Computed values

| crystal | symmetry | method | computed band gap [eV] |
|---|---|---|---|
| V2SiO5 | P-1 | r2SCANh | 2.2 |